Task: estimate the PBEsol at r2SCAN's lattice result for P on O's site in InGaZnO4 (P2/m) (Ga and Zn ordered in rows, charge -1, Cs symmetry) (remark: the structure may be metastable in r2SCAN).
Answer: d(P–Zn) at the defect 2.160 Å